cryolite-type sodium hexafluorogallate was studied in PET-MAD corrected by r2SCAN, by classical dynamics, where its activation energy of sodium self-diffusion with 2% vacancies on the sodium sublattice from molecular dynamics with a DFT-corrected interatomic potential equals 0.45 eV.
trigonal Na<sub>3</sub>ScBr<sub>6</sub> (P-31c) was studied in PET-MAD corrected by r2SCAN+rVV10, by classical dynamics (remark: the mean slope of a curved Arrhenius plot), where its activation energy of sodium self-diffusion with 2% vacancies on the sodium sublattice from molecular dynamics with a DFT-corrected interatomic potential equals 0.75 eV.